Computed values

## HCl adsorbed on the F-precovered (12.1 nm⁻²), Si-terminated (112) surface of tetragonal WSi2, lateral cell area: 1.24 nm²
rev-vdW-DF2 results
remark: the surface itself rearranges; the layer has a lower arrangement that the search missed; the search may have missed a lower arrangement of the layer; may include a further rebuilding of the surface
r(Cl–H) within the adsorbate: 1.29 Å